Calculated properties

According to GGA-PBEsol, ZnHgTe2 (P3m1) (on the lattice of CdHgTe2) has a mean distance to the closest neighbouring atom of 2.770 Å and a mean bond length between the Zn site and its 4 nearest neighbours of 2.766 Å.

According to GGA-PBEsol, a 2D form of ScGeGaTe4 (in the unit cell of ScGeSbTe4) has a mean distance to the closest neighbouring atom of 2.822 Å, a geometric thickness (center to center of the outermost atoms) of 10.30 Å and a mean bond length between the Ga site and its 6 nearest neighbours of 2.847 Å.

At the r2SCAN meta-GGA level, WMoO6 (P4cc) ((001) plane strained biaxially by -2.25%, remaining dimensions unchanged) shows a mean distance to the closest neighbouring atom of 1.805 Å, a shortest bond length from Mo to its first coordination sphere of 1.706 Å and a longest Mo–X distance (X = first-shell neighbor) of 1.883 Å.

At the GGA-PBEsol level, Ga4P3As (R-3m) (on the lattice of In4P3As) shows a mean distance to the closest neighbouring atom of 2.645 Å and a mean bond length between the Ga site and its 6 nearest neighbours of 2.765 Å.

At the GGA-PBEsol level, MnFe2 (C2/m) ((010) plane strained biaxially by -2.4%, remaining dimensions unchanged) shows a mean distance to the closest neighbouring atom of 2.381 Å, a shortest bond length from Mn to its first coordination sphere of 2.385 Å and a longest Mn–X distance (X = first-shell neighbor) of 2.428 Å.

At the GGA-PBEsol level, Sn3Ge3Si2 (Pmm2) ([010] axis strained by +2%, remaining dimensions unchanged) shows a mean distance to the closest neighbouring atom of 2.551 Å, a shortest bond length from Si to its first coordination sphere of 2.475 Å and a longest Si–X distance (X = first-shell neighbor) of 2.617 Å.

At the GGA-PBE level, Si2CGe (P3m1) (+1.5% shear strain between [11-20] and [1-100]) shows a mean distance to the closest neighbouring atom of 2.056 Å, a shortest bond length from C to its first coordination sphere of 1.903 Å and a longest C–X distance (X = first-shell neighbor) of 2.088 Å.

According to GGA-PBE, cubic strontium stannate (Pm-3m) ([001] axis strained by +2%, remaining dimensions unchanged) has a mean distance to the closest neighbouring atom of 2.234 Å, a shortest bond length from Sn to its first coordination sphere of 2.056 Å and a longest Sn–X distance (X = first-shell neighbor) of 2.097 Å.

According to GGA-PBEsol, Be2TaVC2 (P-6m2) ((10-10) plane strained biaxially by +1.5%, remaining dimensions unchanged) has a mean distance to the closest neighbouring atom of 1.973 Å, a shortest bond length from V to its first coordination sphere of 2.314 Å and a longest V–X distance (X = first-shell neighbor) of 2.405 Å.

At the GGA-PBE level, Ba4SbNbS8 (C2/m) (+2.4% uniaxial strain along [010], other dimensions held) (remark: doubtful: the k-mesh, or the interpolation on it, may be too coarse) shows a mean distance to the closest neighbouring atom of 2.697 Å, a shortest bond length from Ba to its first coordination sphere of 3.019 Å and a longest Ba–X distance (X = first-shell neighbor) of 3.781 Å.

At the DFT-LDA level, a 2D form of Ge2S3Se shows a mean distance to the closest neighbouring atom of 2.411 Å, a geometric thickness (center to center of the outermost atoms) of 2.921 Å, a lattice constant a of 3.413 Å, a cell length b of 5.914 Å and a mean bond length between the Ge site and its 6 nearest neighbours of 2.427 Å.

At the GGA-PBEsol level, HgZnSeTe (R3m) (in the unit cell of CdZnSeTe) shows a mean distance to the closest neighbouring atom of 2.533 Å and a mean bond length between the Hg site and its 4 nearest neighbours of 2.689 Å.

According to GGA-PBE, sodium niobium oxide (R3m) ((0001) plane strained biaxially by +1.5%, remaining dimensions unchanged) (remark: doubtful) has a mean distance to the closest neighbouring atom of 2.025 Å.

At the GGA-PBE level, lithium sulphide (Fm-3m) (in the unit cell of Li2Se) shows a mean distance to the closest neighbouring atom of 2.602 Å and a mean bond length between the S site and its 8 nearest neighbours of 2.602 Å.

According to GGA-PBEsol, PdSe2 (Pa-3) (-2.4% uniaxial strain along [110], other dimensions held) has a mean distance to the closest neighbouring atom of 2.490 Å, a shortest bond length from Pd to its first coordination sphere of 2.528 Å and a longest Pd–X distance (X = first-shell neighbor) of 2.561 Å.

According to DFT-LDA, a 2D form of HfPtSe10 has a mean distance to the closest neighbouring atom of 2.525 Å, a geometric thickness (center to center of the outermost atoms) of 4.291 Å, a lattice constant a of 3.511 Å, a cell length b of 14.44 Å and a mean bond length between the Pt site and its 8 nearest neighbours of 2.768 Å.